DFT results

Fr4CaMg3F12 [R-3m]; r²SCAN shifted to the HSE06 gap; long-wavelength index of refraction: 1.54; clamped-ion dielectric permittivity ε(∞): 2.37; refractive index at 589 nm: 1.55; optical birefringence (λ → ∞): 0.002; birefringence value (Δn) at λ = 589 nm: 0.002; Abbe number: 88